DFT results

According to r2SCAN molecular dynamics, one impact of a neutral 25 eV Ar atom on amorphous SiO2 with 1.4 free OH per nm² (incident along the normal, aimed at a point 0.1 Å from the middle of the widest gap between the top atoms, on a line that passes 0.78 Å from O 3.4 Å below the top and 1.48 Å from Si 3.7 Å below the top, slab at 0 K, depths below the host's highest atom, negative above it) (remark: the total energy wasn't well conserved; one trajectory, not a mean; a learned potential made the glass) has a kinetic energy of the target slab 34.4 fs into the simulation of 8.66 eV, a kinetic energy of the target slab 47.3 fs into the simulation of 6.54 eV, a kinetic energy of the target slab 137.3 fs into the simulation of 7.90 eV, a kinetic energy of the target slab 183.8 fs into the simulation of 9.28 eV, a kinetic energy of the target slab 213.8 fs into the simulation of 9.68 eV and a kinetic energy of the target slab 258.8 fs into the simulation of 8.08 eV. At the r2SCAN molecular dynamics level, one impact of a neutral 15 eV He atom on clean W(100) surface (incidence along the surface normal, impact parameters of 1.16 Å and 1.63 Å with respect to two first-layer W atoms, surface temperature 0 K, depth counted downward from the top host atom) (remark: one trajectory, not a mean) shows a kinetic energy of the target slab 18.7 fs into the simulation of 0.92 eV, a kinetic energy of the target slab 23.7 fs into the simulation of 1.72 eV, a kinetic energy of the target slab 26.7 fs into the simulation of 2.54 eV, a kinetic energy of the target slab 30.2 fs into the simulation of 3.62 eV, a kinetic energy of the target slab 43 fs into the simulation of 4.31 eV and a kinetic energy of the target slab 52.6 fs into the simulation of 3.67 eV. According to r2SCAN molecular dynamics, one impact of a neutral 6.8 eV Xe atom on bare Pt(111) (incident at 45° from the normal, on a line that passes 0.44 Å from Pt at the top and 1.89 Å from Pt at the top, slab at 0 K, depths below the host's highest atom, negative above it) (remark: one trajectory, not a mean) has a kinetic energy of the target slab 1.3 fs into the simulation of 0.00 eV, a kinetic energy of the target slab 24 fs into the simulation of 0.00 eV, a kinetic energy of the target slab 44.4 fs into the simulation of 0.00 eV, a kinetic energy of the target slab 64.8 fs into the simulation of 0.00 eV, a kinetic energy of the target slab 85.8 fs into the simulation of 0.02 eV and a kinetic energy of the target slab 108.8 fs into the simulation of 0.27 eV. According to r2SCAN molecular dynamics, one impact of a neutral 5 eV Cl atom on F-passivated 2×1 Si(100) surface with each dimer atom capped by a single F (incident along the normal, on a line that passes 1.31 Å from Si 2.5 Å below the top and 0.63 Å from Si 3.9 Å below the top, slab at 0 K, depths below the host's highest atom, negative above it) (remark: the total energy wasn't well conserved; one trajectory, not a mean) has a kinetic energy of the target slab 292.5 fs into the simulation of 2.01 eV. At the r2SCAN molecular dynamics level, one impact of a neutral 25 eV Ar atom on Si0.5Ge0.5(100)-(2×1), with one Cl on each dimer atom (incident along the normal, aimed at a point 0.1 Å from the middle of the widest gap between the top atoms, on a line that passes 1.85 Å from Ge 1.2 Å below the top and 0.23 Å from Ge 2.5 Å below the top, slab at 0 K, depths below the host's highest atom, negative above it) (remark: one trajectory, not a mean) shows a kinetic energy of the target slab 237.8 fs into the simulation of 3.56 eV, a kinetic energy of the target slab 279.8 fs into the simulation of 4.76 eV and a kinetic energy of the target slab 363.8 fs into the simulation of 3.83 eV. According to r2SCAN molecular dynamics, one impact of a neutral 5 eV F atom on clean m-HfO2(-111) (incidence: normal, impact parameters: 0.80 Å (O, 1.2 Å deep) and 1.59 Å (Hf, 1.2 Å deep), slab temperature: 0 K, depth origin: topmost host atom, positive downward) (remark: the total energy wasn't well conserved; one trajectory, not a mean) has a kinetic energy of the target slab 59.1 fs into the simulation of 3.54 eV, a kinetic energy of the target slab 87.6 fs into the simulation of 1.73 eV, a kinetic energy of the target slab 114.6 fs into the simulation of 2.45 eV, a kinetic energy of the target slab 144.6 fs into the simulation of 3.01 eV, a kinetic energy of the target slab 210.6 fs into the simulation of 3.55 eV and a kinetic energy of the target slab 252.3 fs into the simulation of 4.19 eV. According to r2SCAN molecular dynamics, one impact of a neutral 42 eV Ar atom on (0001) graphite surface (incidence along the surface normal, impact parameters of 0.70 Å and 0.72 Å with respect to two first-layer C atoms, surface temperature 0 K, depth counted downward from the top host atom) (remark: one trajectory, not a mean) has a kinetic energy of the target slab 171.7 fs into the simulation of 15.67 eV and a kinetic energy of the target slab 254.2 fs into the simulation of 13.14 eV. According to r2SCAN molecular dynamics, one impact of a neutral 50 eV Ar atom on initially bare Cu(111), after adding 9.1 Cl per nm² (incident along the normal, aimed at a point 0.1 Å from the middle of the widest gap between the top atoms, on a line that passes 0.09 Å from Cu 0.5 Å below the top and 1.39 Å from Cu 2.5 Å below the top, slab at 0 K, depths below the host's highest atom, negative above it) (remark: the pseudopotentials make the closest collision's repulsion too high; one trajectory, not a mean) has a kinetic energy of the target slab 31.4 fs into the simulation of 33.26 eV, a kinetic energy of the target slab 45.6 fs into the simulation of 36.81 eV, a kinetic energy of the target slab 59.4 fs into the simulation of 22.36 eV, a kinetic energy of the target slab 72.6 fs into the simulation of 28.27 eV, a kinetic energy of the target slab 85.7 fs into the simulation of 21.90 eV and a kinetic energy of the target slab 98.6 fs into the simulation of 19.12 eV. At the r2SCAN molecular dynamics level, one impact of a neutral 25 eV Ar atom on restructured amorphous Si3N4 with fluorine and NH (incident along the normal, aimed at a point 0.1 Å from the highest Si atom, on a line that passes 0.69 Å from F 0.6 Å above the top and 0.10 Å from Si 0.8 Å below the top, slab at 0 K, depths below the host's highest atom, negative above it) (remark: one trajectory, not a mean; a learned potential made the glass) shows a kinetic energy of the target slab 64.7 fs into the simulation of 7.23 eV, a kinetic energy of the target slab 102.2 fs into the simulation of 5.50 eV, a kinetic energy of the target slab 118.7 fs into the simulation of 7.05 eV, a kinetic energy of the target slab 135.2 fs into the simulation of 7.02 eV, a kinetic energy of the target slab 167.8 fs into the simulation of 6.70 eV and a kinetic energy of the target slab 209.2 fs into the simulation of 7.10 eV. According to r2SCAN molecular dynamics, one impact of a neutral 25 eV Ar atom on Mo(110), with half a layer of O in threefold hollows (2×1) (incident along the normal, aimed at a point 0.1 Å from the highest Mo atom, on a line that passes 1.77 Å from O 1.1 Å above the top and 1.78 Å from O 1.1 Å above the top, slab at 0 K, depths below the host's highest atom, negative above it) (remark: one trajectory, not a mean) has a kinetic energy of the target slab 41.1 fs into the simulation of 12.76 eV, a kinetic energy of the target slab 51.9 fs into the simulation of 8.78 eV, a kinetic energy of the target slab 62.2 fs into the simulation of 7.16 eV, a kinetic energy of the target slab 72.6 fs into the simulation of 8.33 eV, a kinetic energy of the target slab 93.2 fs into the simulation of 5.37 eV and a kinetic energy of the target slab 103.5 fs into the simulation of 5.29 eV.